First-principles data

At the r²SCAN+rVV10 level, a freestanding (011)-oriented Hf₀.₅Zr₀.₅O₂ thin film 8 cation layers thick, cut from the ferroelectric orthorhombic Pca2_1 phase (c-axis polarization, alternating hafnium and zirconium planes, H₂O uptake of 5 per 37 Å² per side) (remark: not checked against measurements) shows a mean Bader charge of H2O bound to no cations (at the polarization's negative face) of 0.00 e, a ⟨d(M–H₂O)⟩ for H₂O bound to 1 cation on the P− face of 2.25 Å and a ⟨q_Bader⟩ for H₂O coordinated by 1 cation on the negative polar face of 0.01 e.